Compound & Symmetry & Case & Theory & Specific surface energy [J/m2] \\
\hline
Sr₂RuH₆(110) surface & Fm-3m & 10.6 Å film & r2SCAN+SOC & 0.79 \\